Compound; Symmetry; Case; Method; Average isomer shift relative to CaSnO₃ or SnO₂ [mm/s]
Fe1 Sc2 Sn2; C2/m; Mössbauer hyperfine parameters of 119Sn; r2SCAN; 1.75
Au3 Ba2 Cu1 Sn4; P4̄m2; Mössbauer hyperfine parameters of 119Sn; r2SCAN; 2.07